Calculated properties

| crystal | space group | functional | computed E$_g$ [eV] |
|---|---|---|---|
| Ca3O(CO4) | I4/mcm | DFT (r2SCAN) | 5.30 |
| SrB$_2$O$_3$F$_2$ | P31m | DFT (r2SCAN) | 8.07 |